formula & system & functional & remark & result \\
\hline
bare RuAl (110) substrate & surface Ru atom (bonded to H, 6 Al and 4 Ru, and to C of the adsorbate; 0.1 Å above the adsorbate-free surface's top heavy atom; one of 2 alike) beside reacted Ru(EtCp)2 (split into C14H17Ru (on Al and Ru) and H (on Ru)), coverage 1.00 × 10¹⁴ cm⁻² & r2SCAN ΔSCF on r2SCAN+rVV10 geometries & its lab check passed, but had no case like this; its calibration, in a metal, may not carry over; other products may be lower & core-level Ru 3d5/2 binding energy (from the Fermi level, calibrated to one measured line) 278.85 eV \\
bare Ru(0001) & surface Ru atom (bonded to 9 Ru, and to C of the adsorbate; level with the adsorbate-free surface's top heavy atom; one of 3 alike) beside intact adsorbed CH3, coverage 0.99 per nm² & r2SCAN ΔSCF on r2SCAN+rVV10 geometries & - & core-level Ru 3d5/2 binding energy (from the Fermi level, calibrated to one measured line) 279.77 eV; core-level Ru 3d5/2 binding-energy shift (relative to the substrate's own line) -0.22 eV; initial-state part of the Ru 3d5/2 shift (relative to the substrate's own line) -0.17 eV; final-state (screening) part of the Ru 3d5/2 shift (relative to the substrate's own line) -0.05 eV \\